DFT results

[LDA] Al2SeSCl2 (space group Pm), -2.4% uniaxial strain along [010]: harmonic mean of the directional hole effective masses = 0.932 m_0
[r2SCAN] Cs4CdZnGe2 (space group C2/m): harmonic mean of the directional hole effective masses = 0.642 m_0
[LDA] RbHg2InTe4 (space group I222) (remark: doubtful): harmonic mean of the directional hole effective masses = 0.774 m_0
[rVV10] C3H5NSe2 (space group P-1), on the lattice of C3H5NS2: harmonic mean of the directional hole effective masses = 0.871 m_0
[r2SCAN+D3(BJ)] C5N4 (space group R3c), at 3 GPa (remark: doubtful): harmonic mean of the directional hole effective masses = 2.376 m_0
[TPSS] Ge2Bi2Se5, sheet, +1% biaxial strain in its plane: harmonic mean of the directional hole effective masses = 0.938 m_0, energy relative to the unstrained structure = 1.402 meV per atom, mean in-plane 2D stress (positive = tensile) = 1.363 N/m
[PBEsol] HfTi2Ni4Sb4 (space group Ama2) (remark: doubtful): harmonic mean of the directional hole effective masses = 0.652 m_0
[optB86b-vdW] Sn4AtI7 (space group Cm): harmonic mean of the directional hole effective masses = 0.826 m_0
[rVV10] C4H10N4O2 (space group P-1), at 4 GPa (remark: doubtful: the cell isn't fully relaxed): harmonic mean of the directional hole effective masses = 5.816 m_0
[r2SCAN+rVV10] C6Cl4O2 (space group P21/c), at 4.5 GPa: harmonic mean of the directional hole effective masses = 1.507 m_0
[r2SCAN] K2BaCd2Te4 (space group C2/m) (remark: doubtful): harmonic mean of the directional hole effective masses = 0.672 m_0
[rev-vdW-DF2] Hf3SnS5Se3 (space group P3m1): harmonic mean of the directional hole effective masses = 0.608 m_0
[r2SCAN] MgB2SiN4 (space group I-42m) (remark: doubtful): harmonic mean of the directional hole effective masses = 1.739 m_0
[r2SCAN+D3(BJ)] NO (space group P21/c) (remark: doubtful: it relaxed to a cell whose proportions differ from the given one's by over 8%): harmonic mean of the directional hole effective masses = 4.470 m_0
[TASK] PoSbBr (space group P3m1): harmonic mean of the directional hole effective masses = 0.263 m_0
[PBEsol] Hf3TiO8 (space group R-3m), at 4 GPa: harmonic mean of the directional hole effective masses = 0.730 m_0